Relaxed structures from a DFT study of a Si vacancy near the interface of SiO2 on 4H-SiC(1-100)

They can include metastable forms and reference structures, such as a clean host or a free molecule. Learned potentials proposed many of the starting structures, and made any amorphous part.

A periodic cell (C80H4O69Si111, charge +2), relaxed in r2SCAN:
264
Lattice="12.3112 0 0 0 10.0772 0 -0.1149 0.7693 25.09" pbc="T T T"
C 4.606 7.199 0.144
Si 7.622 5.169 0.177
Si 4.526 5.285 0.168
C 7.758 7.075 0.197
C 1.488 7.192 0.234
H 3.035 10.042 0.172
Si 10.748 5.153 0.344
Si 1.478 5.302 0.31
C 10.739 7.045 0.363
Si 6.16 7.781 1.042
Si 6.094 2.702 1.135
Si 3.025 2.794 1.127
C 6.074 4.586 1.054
C 9.152 4.552 1.131
Si 3.054 7.774 1.116
Si 9.184 2.708 1.224
Si 12.294 2.663 1.157
C 12.298 4.549 1.179
C 3.032 4.687 1.188
Si 9.211 7.768 1.187
Si 12.278 7.772 1.173
C 3.042 9.642 1.196
C 6.166 9.665 1.158
C 9.192 9.664 1.177
C 12.233 9.65 1.192
Si 1.496 0.207 2.034
Si 4.592 0.215 2.013
C 1.524 2.1 2.039
C 4.55 2.112 2.01
Si 7.664 0.201 2.08
Si 10.722 0.198 2.089
C 7.633 2.097 2.072
C 10.742 2.093 2.079
Si 6.106 5.229 2.868
Si 9.178 5.225 2.91
Si 12.277 5.216 2.946
Si 3.039 5.265 2.944
C 6.144 7.129 2.855
C 9.204 7.122 2.95
C 12.277 7.116 2.947
C 3.046 7.153 2.919
Si 1.507 2.723 3.815
Si 4.566 2.722 3.793
Si 7.649 2.719 3.825
Si 10.739 2.72 3.834
C 4.58 4.613 3.807
C 7.641 4.607 3.806
C 10.722 4.607 3.827
Si 7.661 7.749 3.8
Si 10.74 7.748 3.834
Si 1.503 7.763 3.818
Si 4.596 7.766 3.77
C 7.667 9.636 3.848
C 1.496 9.65 3.823
C 4.592 9.653 3.806
C 1.503 4.613 3.851
C 10.734 9.636 3.858
Si 3.043 0.2 4.689
Si 6.121 0.2 4.695
Si 9.201 0.198 4.725
Si 12.279 0.203 4.716
C 3.039 2.095 4.705
C 6.109 2.092 4.695
C 9.197 2.095 4.73
C 12.276 2.101 4.725
Si 1.492 5.245 5.617
Si 4.575 5.238 5.572
Si 7.652 5.239 5.579
Si 10.729 5.242 5.599
C 1.492 7.139 5.62
C 4.584 7.136 5.573
C 7.661 7.132 5.597
C 10.731 7.133 5.633
Si 6.12 7.759 6.447
Si 3.033 2.721 6.466
Si 6.113 2.711 6.451
Si 9.205 2.725 6.493
Si 12.271 2.733 6.49
C 3.041 4.611 6.5
C 6.111 4.599 6.462
C 9.194 4.615 6.501
C 12.254 4.622 6.523
Si 3.043 7.759 6.472
Si 9.191 7.765 6.493
Si 12.264 7.766 6.513
C 3.04 9.646 6.481
C 6.127 9.642 6.484
C 9.214 9.649 6.514
C 12.278 9.654 6.504
C 4.579 2.088 7.331
Si 4.581 10.273 7.341
C 1.49 2.102 7.373
C 7.658 2.084 7.364
C 10.743 2.126 7.423
Si 1.505 10.285 7.372
Si 7.669 10.267 7.356
Si 10.756 10.302 7.384
Si 6.091 5.222 8.212
C 6.112 7.114 8.232
Si 3.032 5.236 8.276
Si 9.205 5.244 8.271
Si 12.243 5.254 8.304
C 3.037 7.132 8.273
C 9.183 7.137 8.329
C 12.242 7.148 8.334
Si 1.484 2.724 9.135
Si 4.577 2.71 9.073
Si 7.653 2.686 9.121
C 7.639 4.595 9.085
Si 4.592 7.744 9.117
Si 7.612 7.752 9.12
C 4.596 9.625 9.119
Si 10.75 2.749 9.213
C 1.474 4.613 9.169
C 4.592 4.598 9.165
Si 1.501 7.771 9.161
Si 10.708 7.817 9.211
C 7.686 9.628 9.168
C 1.506 9.655 9.166
C 10.779 9.682 9.167
C 10.7 4.665 9.277
C 3.048 2.064 9.93
C 6.098 2.072 9.962
Si 3.067 10.246 10.009
Si 6.124 10.274 9.975
Si 9.253 10.263 10.027
C -0.018 2.136 10.136
C 9.188 2.077 10.055
Si -0.002 10.314 10.089
Si 7.59 5.129 10.818
Si 1.47 5.257 10.932
C 4.676 7.106 10.905
C 1.514 7.152 10.95
Si 4.616 5.213 10.964
Si 10.67 5.355 11.1
C 10.586 7.337 11.109
Si 3.041 2.713 11.628
Si 6.063 2.649 11.714
Si 6.23 7.778 11.689
C 6.196 9.646 11.735
Si 9.205 2.717 11.803
C 3.024 4.603 11.757
C 9.073 4.654 11.84
Si 3.131 7.716 11.791
C 3.11 9.582 11.797
C 9.325 9.567 11.817
Si -0.01 2.8 11.947
C 6.185 4.545 11.863
Si 0.018 7.833 11.863
C 0.031 9.68 11.902
C 12.239 4.71 11.959
C 9.639 8.125 12
C 4.527 2.082 12.611
C 7.619 2.095 12.619
Si 7.707 10.288 12.635
C 1.62 2.084 12.679
C 10.724 2.123 12.739
Si 1.622 10.259 12.713
Si 4.627 10.261 12.662
Si 10.859 10.334 12.844
O 9.26 7.583 13.144
O 8.652 4.944 13.206
O 3.336 6.935 13.229
O 6.74 7.345 13.213
O 12.248 7.154 13.341
Si 3.006 5.349 13.467
Si 7.11 4.417 13.551
Si 0.09 5.551 13.655
H 10.644 2.499 13.77
O 7.3 2.794 13.878
O 2.138 2.545 13.976
O 7.739 9.63 14.123
H 4.71 9.78 14.057
Si 3.783 2.779 14.167
O 1.579 5.292 14.204
Si 7.897 8.019 14.177
O 1.796 9.736 14.228
O 4.012 4.407 14.328
O 10.857 9.797 14.378
O 6.53 5.098 14.84
O 11.389 5.133 14.828
O 4.253 2.089 15.517
O 7.942 7.675 15.737
O 2.915 7.762 15.717
Si 1.86 9.002 15.676
O 0.335 8.501 15.938
Si 11.29 9.39 15.92
O 11.102 3.089 16.425
Si 11.406 4.679 16.393
Si 6.147 5.141 16.415
O 5.182 6.438 16.539
O 10.084 8.628 16.633
O 11.617 0.619 16.77
O 2.355 10.102 16.761
Si 4.053 7.535 16.874
Si 4.244 2.83 16.97
O 5.532 3.78 17.022
O 3.009 3.857 17.114
O 0.535 4.932 17.111
O 7.563 5.186 17.119
O 10.228 5.437 17.166
Si 8.604 8.287 17.187
O 4.688 9.029 17.156
Si 11.758 2.034 17.471
O 0.989 2.427 17.739
Si 3.636 10.141 17.778
Si 1.587 3.931 17.862
O 7.823 9.567 17.856
O 4.223 1.564 17.977
Si 8.85 5.475 18.008
O 3.236 7.105 18.204
O 8.668 7.089 18.295
O 11.044 2.122 18.904
O 8.874 4.318 19.145
O 3.192 9.574 19.226
O 1.833 4.349 19.394
Si 8.022 10.146 19.424
Si 3.316 7.984 19.574
O 9.593 9.731 19.565
O 7.894 1.731 19.727
O 4.797 7.71 20.145
Si 8.548 3.194 20.308
O 11.669 8.11 20.342
O 7 9.256 20.371
Si 11.283 2.127 20.514
O 2.059 7.568 20.465
Si 10.657 9.339 20.719
Si 1.201 4.319 20.885
O 0.202 3.051 20.991
Si 6.104 8.033 21.038
O 11.532 10.679 21.01
O 9.897 2.736 21.08
O 0.369 5.705 21.085
Si 0.587 7.312 21.078
O 6.927 6.643 21.23
O 7.787 4.142 21.43
O 9.647 8.972 21.921
O 2.429 4.12 21.955
Si 7.799 5.616 22.153
O 9.231 6.415 22.348
O 5.499 8.362 22.498
O 0.604 7.897 22.573
Si 9.359 7.888 23.054
O 2.933 8.958 23.101
Si 2.739 4.501 23.493
Si 1.401 8.796 23.632
Si 4.475 8.932 23.59
O 7.309 5.453 23.71
O 0.768 10.312 23.683
O 4.958 10.499 23.737
O 4.089 5.415 23.756
O 7.642 0.908 23.856
O 10.492 0.879 23.884
O 1.454 5.42 23.908
O 7.986 8.246 23.897
H 10.692 5.493 24.029
O 10.635 8.134 24.035
Si 6.165 1.126 24.546
Si 11.982 1.048 24.556
Si 9.068 1.216 24.591
O 2.854 3.26 24.578
O 5.953 2.735 24.75
O -0.096 2.667 24.771
O 9.079 2.837 24.816

A periodic cell (C80H4O69Si111, charge +3, net moment 1 μB), relaxed in r2SCAN:
264
Lattice="12.3112 0 0 0 10.0772 0 -0.1149 0.7693 25.09" pbc="T T T"
Si 7.63 5.139 0.161
Si 4.54 5.279 0.16
C 7.813 7.052 0.153
C 1.498 7.191 0.235
C 4.638 7.196 0.15
H 3.052 10.041 0.168
Si 10.752 5.117 0.327
Si 1.494 5.299 0.303
C 10.74 7.017 0.328
Si 6.107 2.698 1.136
Si 3.04 2.794 1.112
C 9.161 4.545 1.129
C 6.089 4.585 1.053
Si 3.072 7.776 1.13
Si 6.167 7.796 1.083
Si -0.004 2.66 1.153
Si 9.193 2.698 1.227
C -0.002 4.55 1.17
C 3.049 4.688 1.184
Si 9.223 7.806 1.229
Si 12.301 7.789 1.187
C 3.059 9.642 1.193
C 6.188 9.666 1.158
C 9.208 9.67 1.176
C 12.243 9.655 1.187
Si 1.513 0.21 2.035
Si 4.604 0.218 2.02
C 1.54 2.101 2.028
C 4.564 2.114 2.006
Si 7.675 0.208 2.095
Si 10.74 0.206 2.097
C 7.645 2.097 2.076
C 10.755 2.095 2.075
Si 6.124 5.227 2.874
Si 9.19 5.22 2.912
Si 12.291 5.213 2.942
Si 3.06 5.262 2.943
C 6.17 7.129 2.866
C 9.217 7.121 2.946
C 12.289 7.115 2.938
C 3.072 7.152 2.919
Si 1.525 2.72 3.81
Si 4.583 2.725 3.797
Si 7.661 2.721 3.834
Si 10.751 2.717 3.836
C 1.522 4.61 3.837
C 4.6 4.616 3.81
C 7.657 4.611 3.809
C 10.736 4.606 3.819
Si 1.529 7.763 3.815
Si 4.617 7.77 3.79
Si 7.676 7.756 3.83
Si 10.76 7.751 3.842
C 1.511 9.649 3.818
C 4.609 9.656 3.805
C 7.681 9.639 3.853
C 10.744 9.636 3.856
Si -0.02 0.2 4.717
Si 3.058 0.201 4.693
Si 6.132 0.207 4.709
Si 9.213 0.199 4.737
C -0.02 2.094 4.711
C 3.055 2.095 4.7
C 6.123 2.1 4.702
C 9.209 2.096 4.729
Si 1.519 5.237 5.607
Si 4.604 5.243 5.587
Si 7.669 5.241 5.593
Si 10.745 5.236 5.596
C 1.529 7.132 5.599
C 4.622 7.14 5.585
C 7.691 7.134 5.615
C 10.756 7.129 5.618
Si -0.025 2.713 6.48
Si 3.051 2.72 6.467
Si 6.129 2.728 6.468
Si 9.213 2.723 6.499
C 3.064 4.61 6.495
C 6.134 4.616 6.487
C 9.213 4.614 6.499
C 12.277 4.602 6.492
Si -0.01 7.755 6.48
Si 3.075 7.758 6.473
Si 6.155 7.768 6.489
Si 9.23 7.763 6.508
C -0.025 9.639 6.499
C 3.055 9.645 6.477
C 9.215 9.647 6.516
C 6.138 9.654 6.487
C 4.593 2.099 7.337
C 1.504 2.088 7.358
C 7.669 2.115 7.377
C 10.755 2.092 7.405
Si 1.514 10.274 7.367
Si 4.591 10.282 7.351
Si 7.668 10.297 7.368
Si 10.755 10.268 7.389
Si -0.023 5.222 8.262
Si 3.069 5.234 8.277
Si 6.135 5.249 8.256
Si 9.21 5.243 8.273
C 0.006 7.114 8.264
C 3.088 7.13 8.265
C 6.181 7.142 8.285
C 9.249 7.135 8.335
Si 1.495 2.702 9.121
Si 4.59 2.728 9.086
C 1.5 4.59 9.145
Si 1.547 7.752 9.131
Si 4.635 7.759 9.138
C 4.591 9.639 9.125
C 7.661 9.672 9.141
Si 7.661 2.735 9.15
Si 10.756 2.691 9.187
C 4.617 4.616 9.184
C 7.672 4.649 9.156
C 10.733 4.605 9.202
Si 10.821 7.746 9.169
Si 7.706 7.812 9.181
C 1.501 9.635 9.152
C 10.753 9.628 9.198
C 3.052 2.065 9.925
C 6.105 2.105 9.982
Si 3.051 10.248 10.006
Si 9.187 10.246 10.038
Si 6.105 10.304 9.996
C -0.013 2.091 10.104
C 9.197 2.067 10.052
Si -0.024 10.277 10.071
Si 1.498 5.221 10.905
Si 7.669 5.31 10.912
C 1.526 7.112 10.914
C 4.668 7.135 10.925
Si 4.644 5.238 10.996
Si 10.753 5.162 10.989
C 7.779 7.311 11.058
Si 3.018 2.716 11.624
Si 6.046 2.722 11.729
Si -0.049 7.739 11.68
Si 9.219 2.697 11.803
C 3.028 4.608 11.76
C 9.143 4.643 11.833
Si 3.103 7.724 11.781
C 9.112 9.512 11.825
C 3.043 9.588 11.79
C 12.23 9.585 11.849
C 6.078 9.729 11.777
Si -0.038 2.703 11.92
C -0.045 4.619 11.906
C 6.223 4.601 11.889
Si 6.083 7.874 11.88
C 8.648 8.107 11.998
C 4.492 2.138 12.617
C 7.601 2.161 12.635
C 1.585 2.042 12.655
C 10.699 2.008 12.71
Si 1.53 10.195 12.7
Si 4.532 10.329 12.675
Si 7.55 10.377 12.701
Si 10.705 10.185 12.811
O 11.922 7.049 13.119
O 8.726 4.957 13.194
O 3.292 6.965 13.226
O 8.748 7.677 13.257
Si 2.948 5.386 13.463
O 6.247 7.55 13.504
Si 7.159 4.468 13.564
Si -0.02 5.507 13.579
H 10.641 2.364 13.751
O 2.065 2.541 13.947
O 7.335 2.849 13.897
O 1.483 5.401 14.132
H 4.58 9.852 14.071
Si 3.709 2.811 14.158
O 1.687 9.667 14.212
O 7.536 9.772 14.211
O 3.918 4.44 14.361
Si 7.51 8.15 14.366
O 10.767 9.732 14.365
O 11.326 5.07 14.779
O 6.614 5.145 14.875
O 4.157 2.087 15.496
O 2.791 7.713 15.743
Si 1.75 8.963 15.678
O 7.679 7.792 15.904
O 0.222 8.463 15.936
Si 11.184 9.367 15.912
O 11.006 3.075 16.434
Si 11.315 4.663 16.36
Si 6.091 5.151 16.417
O 5.076 6.411 16.486
O 9.957 8.638 16.626
O 2.258 10.077 16.744
O 11.533 0.602 16.753
Si 4.174 2.832 16.943
Si 3.97 7.513 16.861
O 5.478 3.761 16.956
O 2.949 3.873 17.101
O 0.442 4.924 17.087
O 10.112 5.444 17.08
O 4.601 9.017 17.107
O 7.425 5.246 17.264
Si 8.509 8.328 17.266
Si 11.698 2.018 17.453
O 0.933 2.424 17.688
Si 3.557 10.136 17.737
Si 1.515 3.933 17.827
O 4.143 1.558 17.942
O 7.756 9.615 17.942
Si 8.797 5.505 18.023
O 3.223 7.089 18.237
O 8.656 7.116 18.354
O 11.032 2.113 18.913
O 8.897 4.339 19.155
O 3.143 9.578 19.2
O 1.764 4.355 19.362
Si 8.007 10.187 19.482
Si 3.303 8.002 19.58
O 9.582 9.763 19.59
O 7.881 1.762 19.764
O 4.789 7.771 20.166
Si 8.556 3.213 20.308
O 11.676 8.127 20.343
Si 11.282 2.14 20.517
O 2.069 7.587 20.509
O 7.012 9.292 20.455
Si 10.672 9.362 20.71
Si 1.187 4.331 20.87
O 0.195 3.062 21.01
O 11.539 10.695 21.026
O 9.899 2.753 21.092
O 0.364 5.72 21.098
Si 0.588 7.324 21.086
Si 6.103 8.053 21.052
O 6.927 6.657 21.224
O 7.773 4.145 21.428
O 2.432 4.14 21.931
O 9.672 8.979 21.928
Si 7.782 5.612 22.131
O 9.228 6.403 22.336
O 5.532 8.338 22.539
O 0.575 7.908 22.594
Si 9.362 7.871 23.006
O 2.949 8.939 23.108
Si 2.749 4.507 23.47
Si 1.415 8.798 23.628
Si 4.492 8.93 23.596
O 4.101 5.422 23.746
O 7.308 5.454 23.695
O 0.79 10.316 23.688
O 4.967 10.498 23.74
O 7.656 0.896 23.854
O 10.507 0.875 23.884
O 1.469 5.428 23.9
O 8.021 8.254 23.921
H 10.696 5.48 24.005
O 10.587 8.153 24.067
Si 6.179 1.126 24.54
Si 11.998 1.055 24.548
Si 9.081 1.219 24.581
O 2.867 3.269 24.563
O 5.974 2.733 24.749
O -0.087 2.672 24.764
O 9.086 2.837 24.814

A periodic cell (C80H4O69Si111, charge +2), relaxed in r2SCAN:
264
Lattice="12.3112 0 0 0 10.0772 0 -0.1149 0.7693 25.09" pbc="T T T"
Si 4.562 5.289 0.138
C 4.64 7.204 0.136
Si 7.653 5.181 0.17
C 7.788 7.086 0.193
C 1.529 7.2 0.226
H 3.08 10.048 0.153
Si 10.787 5.162 0.325
Si 1.518 5.311 0.292
C 10.772 7.054 0.35
C 6.108 4.593 1.04
Si 6.196 7.789 1.033
Si 0.024 2.672 1.139
Si 6.133 2.71 1.118
Si 3.067 2.802 1.096
C 9.19 4.561 1.113
Si 3.098 7.781 1.103
C 6.205 9.672 1.142
Si 9.222 2.718 1.208
C 0.027 4.557 1.158
C 3.076 4.693 1.164
Si 0.006 7.781 1.153
Si 9.247 7.778 1.175
C 3.086 9.65 1.179
C 9.23 9.673 1.161
C 12.274 9.66 1.174
Si 1.541 0.216 2.012
Si 4.634 0.225 1.997
C 1.571 2.107 2.015
C 4.591 2.122 1.994
Si 7.702 0.21 2.064
Si 10.762 0.207 2.068
C 7.671 2.107 2.058
C 10.782 2.101 2.059
C 6.192 7.137 2.844
Si 0.017 5.222 2.922
Si 6.151 5.238 2.853
Si 9.222 5.233 2.891
Si 3.096 5.271 2.919
C 0.017 7.124 2.924
C 9.248 7.13 2.935
C 3.105 7.16 2.9
Si 1.564 2.728 3.791
Si 4.616 2.735 3.78
Si 7.691 2.73 3.811
Si 10.785 2.725 3.812
C 1.564 4.617 3.817
C 4.633 4.625 3.799
C 7.686 4.618 3.792
C 10.77 4.612 3.799
Si 1.565 7.77 3.786
Si 4.652 7.777 3.759
Si 7.707 7.76 3.787
Si 10.79 7.755 3.804
C 7.708 9.647 3.834
C 10.778 9.643 3.837
C 1.55 9.657 3.803
C 4.64 9.665 3.791
Si 0.018 0.208 4.685
Si 3.096 0.21 4.676
Si 6.164 0.217 4.684
Si 9.245 0.207 4.704
C 0.018 2.101 4.691
C 3.094 2.105 4.697
C 6.156 2.11 4.695
C 9.241 2.103 4.711
Si 1.569 5.245 5.576
Si 7.704 5.248 5.567
Si 10.787 5.243 5.566
Si 4.643 5.252 5.569
C 1.577 7.142 5.575
C 7.717 7.143 5.587
C 10.796 7.138 5.593
C 4.655 7.15 5.568
Si 0.039 7.765 6.438
Si 0.023 2.723 6.452
Si 3.099 2.732 6.462
Si 6.167 2.742 6.457
Si 9.252 2.732 6.475
C 0.02 4.611 6.452
C 3.111 4.622 6.488
C 6.173 4.628 6.479
C 9.25 4.621 6.471
Si 3.114 7.77 6.455
Si 6.185 7.78 6.451
Si 9.259 7.771 6.453
C 0.024 9.65 6.473
C 3.101 9.658 6.473
C 6.172 9.666 6.473
C 9.25 9.657 6.494
Si 7.702 0.24 7.335
C 1.55 2.1 7.349
Si 1.56 10.286 7.348
Si 10.804 10.282 7.345
C 4.644 2.115 7.356
C 7.706 2.13 7.375
C 10.801 2.098 7.377
Si 4.636 10.299 7.351
Si 0.034 5.231 8.21
Si 9.26 5.235 8.242
C 0.049 7.132 8.219
Si 3.12 5.246 8.268
Si 6.181 5.251 8.253
C 3.125 7.145 8.256
C 9.272 7.138 8.287
C 6.2 7.151 8.264
Si 1.547 2.714 9.111
Si 4.65 2.745 9.114
Si 10.812 2.719 9.15
C 1.55 4.605 9.122
C 10.816 4.625 9.122
Si 10.844 7.746 9.057
Si 1.578 7.764 9.115
Si 4.663 7.781 9.131
Si 7.727 7.83 9.061
C 1.554 9.646 9.142
C 4.648 9.664 9.142
C 7.699 9.684 9.126
Si 7.713 2.752 9.155
C 4.669 4.634 9.197
C 7.718 4.668 9.156
C 10.806 9.616 9.159
C 3.102 2.083 9.94
Si 9.252 10.305 9.927
C 9.259 2.082 10.032
Si 0.027 10.279 10.042
Si 3.098 10.268 10.013
Si 6.16 10.342 10.028
C 0.036 2.092 10.084
C 6.172 2.142 10.051
O 11.031 7.042 10.689
Si 10.78 5.144 10.915
Si 1.535 5.227 10.885
C 1.556 7.128 10.906
C 4.694 7.16 10.916
Si 7.815 5.205 10.965
Si 4.703 5.261 11.012
C 7.817 7.348 11.065
C 8.653 8.289 11.502
Si 3.065 2.736 11.644
C 9.302 4.622 11.747
Si 0.007 7.723 11.719
Si 6.13 2.763 11.84
Si 9.288 2.78 11.803
C -0.015 4.618 11.849
C 3.065 4.627 11.757
Si 3.121 7.734 11.777
C 9.182 9.498 11.76
C -0.034 9.565 11.821
C 3.092 9.603 11.805
C 6.14 9.771 11.829
Si 0.015 2.716 11.898
C 6.306 4.664 11.945
Si 6.044 7.923 11.915
C 1.627 2.032 12.659
C 10.759 2.003 12.682
C 4.532 2.181 12.667
Si 1.564 10.193 12.697
Si 4.568 10.372 12.709
C 7.718 2.21 12.751
Si 10.802 10.209 12.781
Si 7.627 10.29 12.835
O 11.924 7.038 13.13
O 3.236 6.976 13.226
Si 2.89 5.396 13.459
Si 12.236 5.468 13.54
O 5.997 7.533 13.501
H 10.69 2.356 13.723
Si 7.182 4.76 13.71
O 7.783 3.161 13.864
O 2.083 2.478 13.984
O 8.022 6.205 14.001
O 7.849 9.192 14.033
O 1.42 5.376 14.111
H 4.615 9.896 14.107
Si 3.709 2.833 14.211
O 1.637 9.611 14.2
O 10.739 9.73 14.317
O 3.79 4.456 14.404
Si 7.343 7.651 14.464
O 11.259 5.008 14.729
O 6.192 4.715 14.963
O 4.24 2.147 15.545
Si 1.636 8.911 15.675
O 2.657 7.646 15.772
O 0.093 8.446 15.924
Si 11.038 9.328 15.892
O 7.328 7.793 16.06
Si 11.216 4.615 16.317
O 10.895 3.027 16.404
Si 5.931 5.035 16.521
O 4.958 6.339 16.514
O 9.751 8.577 16.48
O 2.131 10.028 16.744
O 11.332 0.543 16.789
Si 3.856 7.448 16.877
Si 4.078 2.797 17.032
O 10.025 5.414 17.035
O 2.808 3.792 17.054
O 0.333 4.869 17.066
O 4.47 8.963 17.102
O 7.372 5.204 17.163
O 5.329 3.759 17.312
Si 8.344 8.306 17.264
Si 11.562 1.976 17.449
O 0.806 2.361 17.668
Si 3.422 10.068 17.748
Si 1.394 3.872 17.811
O 3.985 1.491 17.972
Si 8.711 5.478 17.986
O 7.699 9.63 17.971
O 3.141 7.022 18.264
O 8.569 7.084 18.335
O 10.933 2.126 18.919
O 8.808 4.32 19.126
O 3.025 9.506 19.21
O 1.678 4.307 19.337
Si 7.987 10.181 19.511
Si 3.265 7.942 19.6
O 9.56 9.736 19.579
O 7.858 1.754 19.796
O 4.783 7.765 20.119
Si 8.516 3.221 20.324
O 11.67 8.119 20.356
Si 11.232 2.137 20.521
O 6.989 9.287 20.472
O 2.068 7.499 20.556
Si 10.645 9.345 20.717
Si 1.147 4.311 20.869
O 0.162 3.037 21.012
Si 6.082 8.037 21.045
O 11.506 10.691 21.003
O 9.868 2.777 21.104
O 0.316 5.694 21.102
Si 0.565 7.297 21.111
O 6.907 6.646 21.211
O 7.759 4.165 21.441
O 2.411 4.137 21.913
O 9.643 8.99 21.927
Si 7.786 5.64 22.146
O 9.222 6.433 22.333
O 5.481 8.312 22.512
O 0.589 7.898 22.6
Si 9.357 7.9 23.049
O 2.95 8.968 23.094
Si 2.758 4.513 23.452
Si 1.421 8.802 23.626
Si 4.489 8.935 23.591
O 4.113 5.423 23.723
O 7.312 5.477 23.706
O 0.799 10.322 23.667
O 4.998 10.496 23.717
O 7.678 0.917 23.838
O 10.528 0.892 23.869
O 1.485 5.436 23.887
O 7.986 8.258 23.891
H 10.729 5.508 24.007
O 10.635 8.146 24.026
Si 6.201 1.129 24.528
Si 12.017 1.06 24.539
O 2.885 3.274 24.545
Si 9.102 1.226 24.574
O 5.988 2.739 24.734
O -0.058 2.679 24.753
O 9.111 2.847 24.8
